Formula, Space group, Case, Method, Remark, Result, experiment
PdAu14In, Amm2, "neutral H interstitial (H_i), 32-atom supercell", r2SCAN meta-GGA, -, electronic density of states near the Fermi level (within about 0.4 eV) 0.273 states/eV per atom, -
K2Sc2As2O, I4/mmm, -, r2SCAN meta-GGA, -, lattice parameter along the a axis 4.360 Å; cell length c 16.94 Å, -
CdIn2SiAs4, I-42m, "neutral Cd-on-In antisite (Cd_In), 32-atom cell, chemical potentials of the pure elements", r²SCAN+SOC, doubtful: it includes the strain energy of another functional's geometry, formation energy E_f 0.99 eV, -
CaLaPd4Ga2, -, "(11-20) slab, ~9 Å thick, outermost Ca replaced by Sr", DFT (PBEsol), -, calculated band gap 0.00 eV, -
Y3CuAl3, P-1, -, DFT (PBEsol), -, electronic density of states near the Fermi level (within about 0.4 eV) 0.889 states/eV per atom, -
BaMg2Ge2, I4/mmm, -, r2SCAN meta-GGA, -, lattice parameter along the a axis 4.666 Å; cell length c 11.36 Å, "a = 4.67, c = 11.33 Å (ThCr2Si2 type)"
L12 TiIr3, Pm-3m, "Ta substituting for Ti, 1 in 8", r2SCAN meta-GGA, -, electronic density of states near the Fermi level (within about 0.4 eV) 0.661 states/eV per atom, -
NbGa, I41/amd, "(001) surface, 9.8 Å film", DFT-LDA, -, electronic density of states near the Fermi level (within about 0.2 eV) 0.414 states/eV per atom, -
IrNi2InB, P2/m, -, HSE06 hybrid DFT, -, electronic density of states near the Fermi level (within about 0.4 eV) 0.331 states/eV per atom, -
VP4, C2/c, "(001) surface, 5.4 Å film", r2SCAN meta-GGA, -, average distance from each atom to its closest neighbor 2.210 Å; extent of the slab's atomic coordinates along the surface normal 3.825 Å; shortest interatomic distance d_min 2.182 Å, -
CaLaZn, I4mm, "(110)-oriented surface, slab thickness = 5.1 Å", HSE06 hybrid DFT, -, work function 2.98 eV, -
Y3Pt12Sn, P4/mmm, "neutral O interstitial, 32-atom cell", r2SCAN meta-GGA, -, electronic density of states near the Fermi level (within about 0.4 eV) 0.528 states/eV per atom, -
Fe5Ge3, Im-3m, -, rVV10, -, C44 100.5 GPa; highest Gamma-point phonon wavenumber of the calculated cell 290.5 cm⁻¹; maximum local spin moment 2.542 μ_B; spin-orbit-induced magnetic anisotropy energy (positive for an easy axis) 0.000 meV/atom; uniaxial magnetocrystalline anisotropy constant Ku (positive for easy axis) 0.000 MJ/m³; orbital magnetic moment of the most magnetic element -0.001 μ_B, "Fe5Ge3 (B8_2, P63/mmc): ordered moment = 2.4 μB (for Fe, 0 K, 2c site); Fe5Ge3 (hexagonal, P63/mmc): magnetic anisotropy constant = -0.5 MJ/m³ (298 K, K1)"
LuRe2, P63/mmc, "(10-10) surface, 9.2 Å film", r2SCAN meta-GGA, -, specific surface energy 2.46 J/m², -
RbAuC2, P4/mmm, "neutral Cu interstitial (Cu_i), 32-atom supercell", r²SCAN+D3(BJ), doubtful, net spin magnetisation per cell 0.383 μ_B; maximum local spin moment 0.008 μ_B, -
CsNaHgTe2, I-4m2, "(100)-oriented surface, slab thickness = 11.9 Å", DFT (PBEsol), -, specific surface energy 0.27 J/m², -
TiFe2Al5, I4/mmm, "(100)-oriented surface, slab thickness = 7.8 Å", HSE12s, -, calculated band gap 0.00 eV, -
Cs2VF4, I4/mmm, -, PET-OMat-S (machine-learned potential), not the ground state, volume per atom 20.2 Å^3/atom, -
CaIr2Sn2, P4/nmm, "(110)-oriented surface, slab thickness = 8.7 Å", PET-MAD-S 1.6 (machine-learned potential), -, specific surface energy 1.09 J/m², -
monoclinic europium orthophosphate, -, "neutral missing O atom (v_O) (site 4 of 4), 24-atom cell, chemical potentials of the pure elements", DFT (PBEsol), -, formation energy E_f 3.48 eV, -
HfPtS2Se2, P3m1, "Te on the Se site (Te_Se) (next to 3 Pt), 1-in-8 replacement", r²SCAN+D3(BJ), -, substitution energy E_sub 0.26 eV, -
YCu2O4, I4_1/a, -, r2SCAN meta-GGA, -, electronic density of states near the Fermi level (within about 0.4 eV) 0.231 states/eV per atom; spin polarisation in the vicinity of the Fermi level 88.70 %; maximum local spin moment 0.351 μ_B, -
HfCoNiSi3, R3m, -, BLYP, -, electronic density of states near the Fermi level (within about 0.4 eV) 0.394 states/eV per atom, -
Ca2RuH6, Fm-3m, "(111) surface, 4.1 Å film", DFT-LDA, -, EA 1.32 eV, -
Sr2ZnTe2F2, P-4m2, "Co on the Zn site (Co_Zn), 1-in-4 replacement", r2SCAN meta-GGA, doubtful, substitution energy E_sub 1.15 eV, -
monoclinic LaTaO4, P21/c, "Nb substituting for Ta, 1 in 4", rMS-RPBEl, doubtful: it includes the strain energy of another functional's geometry, substitution energy E_sub 0.48 eV, -
Hf2Ni, I4/mcm, -, HSE06 hybrid DFT, -, calculated band gap 0.00 eV, "band gap = 0 eV (C16, a metal, no gap)"
Ni8Ge, I4/mmm, "neutral missing Ni atom (v_Ni) (next to 2 Ge and 10 Ni), 27-atom supercell", BEEF-vdW, -, electronic density of states near the Fermi level (within about 0.4 eV) 1.414 states/eV per atom; maximum local spin moment 0.411 μ_B, -
UWC2, Pnma, "(001) surface, 5.5 Å film", HSE06 hybrid DFT, doubtful: it includes the strain energy of another functional's geometry, specific surface energy 3.33 J/m², -
Zr2RuGa8, P4/mmm, "In on the Ga site (In_Ga) (site 2 of 3), 1-in-32 replacement", DFT (PBEsol), -, electronic density of states near the Fermi level (within about 0.4 eV) 0.372 states/eV per atom, -
SrIrIn4, Pmma, "Pb on the In site (Pb_In) (next to 2 Ir), 1-in-16 replacement", HSE06 hybrid DFT, -, electronic density of states near the Fermi level (within about 0.4 eV) 0.184 states/eV per atom, -
V8Pt, I4/mmm, "(101)-oriented surface, slab thickness = 8.6 Å", HSE06 hybrid DFT, -, work function 3.77 eV, -